Simulation summary

compound & space group & theory & result \\
\hline
HfIrAu & I4mm & r2SCAN & shortest Hf–Ir distance 2.74 angstrom; shortest Ir–Au distance 2.84 angstrom \\
Rb2ZnO2 & Ibam & r2SCAN & shortest Zn–O distance 2.01 angstrom; shortest Rb–O distance 2.82 angstrom \\
orthorhombic ZnAg$_5$Sc$_6$ & Cmmm, no. 65 & r2SCAN & shortest Sc–Ag distance 2.91 angstrom; shortest Sc–Zn distance 2.92 angstrom \\
monoclinic CuCsGeF$_6$ & C2, no. 5 & r2SCAN & shortest Ge–F distance 1.78 angstrom; shortest Cu–F distance 1.91 angstrom; shortest Cs–F distance 2.98 angstrom \\